{"formula": "orthorhombic Ni1 Pd2 Sb2", "sg": "Ibam, orthorhombic", "xc": "DFT (r2SCAN)", "reflectance (450 nm) [%]": 58, "reflectance (550 nm) [%]": 58, "reflectance (633 nm) [%]": 62, "reflectance (650 nm) [%]": 62}
{"formula": "TaPdB", "sg": "Cmcm", "xc": "DFT (r2SCAN)", "reflectance (450 nm) [%]": 53, "reflectance (550 nm) [%]": 52, "reflectance (633 nm) [%]": 53, "reflectance (650 nm) [%]": 53}
{"formula": "rhombohedral Ag9 Ca2 Y1", "sg": "R3̄m, rhombohedral", "xc": "DFT (r2SCAN)", "reflectance (450 nm) [%]": 60, "reflectance (550 nm) [%]": 78, "reflectance (633 nm) [%]": 82, "reflectance (650 nm) [%]": 82}
{"formula": "rhombohedral Eu2 H1 N1", "sg": "R3̄m, rhombohedral", "xc": "DFT (r2SCAN)", "reflectance (450 nm) [%]": 21, "reflectance (550 nm) [%]": 15, "reflectance (633 nm) [%]": 11, "reflectance (650 nm) [%]": 13}
{"formula": "VGaAl2", "sg": "I4/mmm", "xc": "DFT (r2SCAN)", "reflectance (450 nm) [%]": 56, "reflectance (550 nm) [%]": 58, "reflectance (633 nm) [%]": 55, "reflectance (650 nm) [%]": 54}
{"formula": "Ba3In2Ge3", "sg": "Cmcm", "xc": "DFT (r2SCAN)", "reflectance (450 nm) [%]": 54, "reflectance (550 nm) [%]": 51, "reflectance (633 nm) [%]": 49, "reflectance (650 nm) [%]": 49}
{"formula": "HfInH", "sg": "P-6m2", "xc": "DFT (r2SCAN)", "reflectance (450 nm) [%]": 43, "reflectance (550 nm) [%]": 45, "reflectance (633 nm) [%]": 48, "reflectance (650 nm) [%]": 47}
{"formula": "hexagonal In3 Ni1 Rh2 Sc3", "sg": "P6̄2m, hexagonal", "xc": "DFT (r2SCAN)", "reflectance (450 nm) [%]": 49, "reflectance (550 nm) [%]": 53, "reflectance (633 nm) [%]": 51, "reflectance (650 nm) [%]": 49}
{"formula": "tetragonal Au1 Ir1 Mg2", "sg": "I4/mmm, tetragonal", "xc": "DFT (r2SCAN)", "reflectance (450 nm) [%]": 55, "reflectance (550 nm) [%]": 62, "reflectance (633 nm) [%]": 65, "reflectance (650 nm) [%]": 65}
{"formula": "tetragonal Nb2 Ti1 V1", "sg": "P4/mmm, tetragonal", "xc": "DFT (r2SCAN)", "reflectance (450 nm) [%]": 57, "reflectance (550 nm) [%]": 52, "reflectance (633 nm) [%]": 52, "reflectance (650 nm) [%]": 53}
{"formula": "La3RhAu2", "sg": "C2/m", "xc": "DFT (r2SCAN)", "reflectance (450 nm) [%]": 41, "reflectance (550 nm) [%]": 57, "reflectance (633 nm) [%]": 75, "reflectance (650 nm) [%]": 74}
{"formula": "IrZn3", "sg": "P63/mmc", "xc": "DFT (r2SCAN)", "reflectance (450 nm) [%]": 51, "reflectance (550 nm) [%]": 60, "reflectance (633 nm) [%]": 60, "reflectance (650 nm) [%]": 62}